Computed values

(111) surface of silicon with one H atop every top-layer Si atom, etch step (*Si)SiF3 + HF(g) → *SiH + SiF4(g) (HF breaking the last Si-Si back bond; once the site has reacted with 2 HF), periodic surface cell, 1.15 nm² in area by r2SCAN+rVV10 => length of the newly formed Si-H bond in the product 1.47 Å
2×1-reconstructed Si0.5Ge0.5(100) surface, one H per dimer atom, etch step (*Ge)(*Si)SiH2 + H(g) → (*Si)SiH3 + *Ge• (H• breaking the Si-Ge back bond, from the Si side; once the site has reacted with 1 H2), one Si at the site starts with bonds of 1.49 and 1.49 Å to H, 2.35 Å to another Si and 2.39 Å to Ge, simulation cell of 1.22 nm² by r2SCAN+rVV10 (remark: one random arrangement of the alloy) => length of the newly formed Si-H bond in the product 1.50 Å